DFT results

Task: estimate the hybrid DFT (HSE06) result for orthorhombic La2BaSe4 (space group Pnma).
Answer: computed minimum direct band gap 2.21 eV and bandgap calculated with spin–orbit coupling (SOC) 2.13 eV

Q: What does DFT (r2SCAN) give for monoclinic GaBaF5 (space group C2/c)?
A: The mean Bader effective charge QB of Ba is 1.76 e, the mean Bader effective charge QB of Ga is 2.20 e and the mean Bader effective charge QB of F is -0.79 e.